rearranged form of bare C54-TiSi2(001), after adsorbing 15.3 H per nm², 1.57 nm² cell; r2SCAN+rVV10 (remark: a rebuilt layer, which a real surface needn't reach; from a provisional projection); average ICOHP of intact back bonds to Si and Ti before modification, for surface Ti that bonds to 3 added H -1.90 eV; average ICOHP of intact back bonds to Si and Ti after modification, for surface Ti bonded to 3 added H -1.78 eV